DFT results

r2SCAN+U predicts that Tl2PbNpF8 [I-4m2, No. 119] has a fluorine 2p occupation number per atom of 5.5 and an occupied F 2p band centre relative to the VBM of -3.54 eV.

DFT-r2SCAN predicts that Ca3TeO6 [R-3, No. 148] has a tellurium 5s occupation number per atom of 0.7, an occupied Te 5s band centre relative to the VBM of -8.57 eV, a tellurium 5p occupation number per atom of 1.2, an occupied Te 5p band centre relative to the VBM of -4.63 eV, an oxygen 2p occupation number per atom of 5.2 and an occupied O 2p band centre relative to the VBM of -1.68 eV.

r2SCAN+U gives NaPb2PuCl8 [P2/m, No. 10] a lead 6s occupation number per atom of 2.0, an occupied Pb 6s band centre relative to the VBM of -6.60 eV, a lead 6p occupation number per atom of 1.2, a plutonium 6d occupation number per atom of 1.7, a plutonium 5f occupation number per atom of 5.2 and an occupied Pu 5f band centre relative to the VBM of -0.49 eV.

r2SCAN+U predicts that Rb4Ac3PuO8 [R-3m, No. 166] has a plutonium 6d occupation number per atom of 1.2, an occupied Pu 6d band centre relative to the VBM of -3.51 eV, a plutonium 5f occupation number per atom of 5.2, an occupied Pu 5f band centre relative to the VBM of -0.56 eV, an oxygen 2p occupation number per atom of 4.9 and an occupied O 2p band centre relative to the VBM of -3.10 eV.

DFT-r2SCAN predicts that La3PdSi3 [Imm2, No. 44] has a lanthanum 5d occupation number per atom of 2.1, an occupied La 5d band center relative to the Fermi level of -2.07 eV, a lanthanum 4f occupation number per atom of 0.2, an occupied La 4f band center relative to the Fermi level of -1.60 eV, a palladium 4d occupation number per atom of 9.2 and an occupied Pd 4d band center relative to the Fermi level of -3.64 eV.

r2SCAN+rVV10 predicts that La6RhSb2 [P-62m, No. 189] has an antimony 5s occupation number per atom of 1.5, an occupied Sb 5s band center relative to the Fermi level of -9.25 eV, an antimony 5p occupation number per atom of 3.6 and an occupied Sb 5p band center relative to the Fermi level of -2.58 eV.

DFT-r2SCAN gives CsPdPu2S4 [Cmcm] a cesium 5p occupation number per atom of 6.0, an occupied Cs 5p band center relative to the Fermi level of -8.50 eV, a palladium 4d occupation number per atom of 9.1, an occupied Pd 4d band center relative to the Fermi level of -2.59 eV, a plutonium 6d occupation number per atom of 2.1 and a plutonium 5f occupation number per atom of 5.3.

r2SCAN+rVV10 predicts that Tl2AcPuS4 [P2/m, No. 10] has a plutonium 6d occupation number per atom of 2.0, a plutonium 5f occupation number per atom of 5.3, an occupied Pu 5f band centre relative to the VBM of -0.69 eV, a sulfur 3p occupation number per atom of 4.6 and an occupied S 3p band centre relative to the VBM of -2.69 eV.

DFT-r2SCAN gives MgCuSn2P4 [I-4] a copper 3d occupation number per atom of 9.6, an occupied Cu 3d band center relative to the Fermi level of -2.72 eV, a tin 5s occupation number per atom of 1.3, an occupied Sn 5s band center relative to the Fermi level of -7.98 eV, a tin 5p occupation number per atom of 2.2 and a phosphorus 3p occupation number per atom of 4.0.

DFT-r2SCAN predicts that La4Co2Ni [I-42d, No. 122] has a lanthanum 5d occupation number per atom of 2.3, an occupied La 5d band center relative to the Fermi level of -1.88 eV, a lanthanum 4f occupation number per atom of 0.2, an occupied La 4f band center relative to the Fermi level of -1.36 eV, a cobalt 3d occupation number per atom of 8.0 and an occupied Co 3d band center relative to the Fermi level of -1.39 eV.

DFT-r2SCAN gives Ag3Au7Zn2 [P2/m, No. 10] a silver 4d occupation number per atom of 9.9, an occupied Ag 4d band center relative to the Fermi level of -4.60 eV, a gold 5d occupation number per atom of 9.8, an occupied Au 5d band center relative to the Fermi level of -4.39 eV, a zinc 3d occupation number per atom of 10 and an occupied Zn 3d band center relative to the Fermi level of -7.72 eV.

DFT-r2SCAN predicts that Y8GeSe3S4 [R-3m] has an yttrium 4d occupation number per atom of 2.1, a germanium 4s occupation number per atom of 1.3, an occupied Ge 4s band center relative to the Fermi level of -8.84 eV, a germanium 4p occupation number per atom of 3.3, an occupied Ge 4p band center relative to the Fermi level of -2.25 eV and a selenium 4p occupation number per atom of 4.6.